Compound; Symmetry; System; Functional; Remark; Surface formation energy [J m⁻²]
Co₆Zn₂CN; P4/mmm, no. 123; (100) slab; r²SCAN; -; 1.9
Mn₂FeGaN; C2/m, no. 12; (201) slab; r²SCAN; -; 1.5
TaVW; I4mm, no. 107; (110) slab; r²SCAN; -; 2.9
HfVIr; Imma, no. 74; (011) slab; r²SCAN; -; 2.8
Mo₂O₃ (molybdenum(III) oxide); R3̄c, no. 167; (011̄2) slab; r2SCAN+U+rVV10; -; 1.8
P₄O₉ (tetraphosphorus nonaoxide); R3̄c, no. 167; (112̄0) slab; r2SCAN+rVV10; -; 0.2
Cu5O2(AsO4)2; P-1; (001) surface; r2SCAN+U+rVV10; -; 0.9
Nb7Zn6; R-3m; (0001) surface; r²SCAN; -; 2.1
MnFe6Co5; Cmmm; (131) surface; r²SCAN; -; 2.7
Hf₄Zr₃N₈; C2/m, no. 12; (010) slab; r²SCAN; -; 1.5
Gd₃GaO₆; Cmc2₁, no. 36; (110) slab; r²SCAN; -; 1.1
Li₄Ag₄In; I4/mmm, no. 139; (112) slab; r²SCAN; -; 0.8
Li2PdAl; F-43m; (111) surface; r²SCAN; -; 0.8
Er₂TeO₆; P4₂/mnm, no. 136; (110) slab; r²SCAN; -; 1.2
Pt2CuSn4; R-3m; (01-12) surface; r2SCAN+rVV10; perhaps lowered by a distortion; 0.7
Zr₅Sn₃N; P6₃/mcm, no. 193; (213̄0) slab; r²SCAN; -; 1.6
Sn2Te3; R-3m; (0001) surface; r2SCAN+rVV10; -; 0.2
Rb2ZnSnS4; I-4; (101) surface; r²SCAN; -; 0.4
HfZrC; Imma, no. 74; (001) slab; r²SCAN; -; 1.9
K4HgAs2; R-3m; (10-11) surface; r2SCAN+rVV10; -; 0.3
Hf₂Ni₃Si; P6₃/mmc, no. 194; (0001) slab, no spin; r²SCAN; -; 2.2
Mn₂Pd₄InSn; R3̄m, no. 166; (112̄0) slab; r²SCAN; -; 1.2
TlSnTe2; P-3m1; (10-12) surface; r2SCAN+rVV10; -; 0.3
YAlGeO5; Pbam; (130) surface; r²SCAN; -; 1.6
Cr₇Se₈; C2/m, no. 12; (423̄) slab; r²SCAN; -; 0.6
Bi4CdTe7; P-3m1; (10-13) surface; r2SCAN+rVV10; may be polar; 0.5
Hf₄Se; I4̄2d, no. 122; (112) slab; r²SCAN; -; 1.5
Mn₅Co₆Ge; P3̄m1, no. 164; (112̄1) slab; r²SCAN; -; 2.4
HgTeSe₂; P2₁/c, no. 14; (111̄) slab; r2SCAN+rVV10; -; 0.3
SrGa₂Sb₂O₇; R32, no. 155; (112̄0) slab; r2SCAN+rVV10; -; 0.9
Zr₂IrAl₃; P6₃/mmc, no. 194; (213̄0) slab; r²SCAN; -; 1.9
Ti₄GeSi₇; I2₁2₁2₁, no. 24; (101) slab; r²SCAN; -; 1.9